First-principles data

Compound, Space group, Case, Theory, Remark, Result
Ti2MoPt, "P4/mmm, no. 123", -, r²SCAN, doubtful, mean Fermi velocity 3.397 10⁵ m/s
Nb2MoRu, Fm-3m, -, SOGGA11, doubtful, mean Fermi velocity 3.461 10⁵ m/s
Ni2CuGa, P4/mmm, -, GGA-PBEsol, doubtful, mean Fermi velocity 3.758 10⁵ m/s
Ti3Sn, Pm-3m, "+1.6% biaxial strain in the (001) plane, other dimensions held", vdW-DF2, -, "mean Fermi velocity 1.599 10⁵ m/s; energy relative to the unstrained cell 5.207 meV/atom; mean in-plane stress, positive in tension 3.121 GPa"